## Si, substitutional nickel (Ni(Si)), charge -1, spin 1/2, about Cs symmetry, nucleus: Ni with 4 Si at 2.23 to 2.27 Å, part of the defect and with the most spin
DD-PBE0 on HSE06 geometries results
remark: not the lowest state that a search found; the ground state is unsure
net spin on the atom (in its Voronoi cell): 0.379 electrons

## 4H-SiC, vacant silicon site next to fluorine at an interstitial site (Va(Si)–F(i)), 4H polytype, charge -1, spin 1, on the hexagonal site of Si, about Cs symmetry, nucleus: Si with 4 C at 1.82 to 1.90 Å, 1.82 Å from the atom with the most spin
HSE06 results
net spin on the atom (in its Voronoi cell): 0.008 electrons
net s spin on the atom (in its PAW sphere): -0.003 electrons
net p spin on the atom (in its PAW sphere): -0.005 electrons
net d spin on the atom (in its PAW sphere): 0.008 electrons

## baddeleyite-type HfO2, copper dopant on a hafnium site (Cu(Hf)), charge -2, spin 1/2, about C1 symmetry, nucleus: Hf with 7 O at 1.99 to 2.27 Å, 3.73 Å from the atom with the most spin
PBEsol on HSE06 geometries results
net spin on the atom (in its Voronoi cell): 0.007 electrons

## beta-Si3N4, magnesium dopant on a silicon site (Mg(Si)), charge 0, spin 1, about Cs symmetry, nucleus: Mg with 4 N at 1.91 to 2.02 Å, part of the defect, 1.98 Å from the atom with the most spin
r2SCAN on HSE06 geometries results
net spin on the atom (in its Voronoi cell): -0.004 electrons